{"compound": "orthorhombic GaV₂ZrN", "space_group": "Cmcm", "method": "LDA", "remark": "doubtful: it includes the strain energy of another functional's geometry", "ΔE_mix vs. Cmcm Zr₃GaN and Cmcm V₃GaN [meV per atom]": 90.41}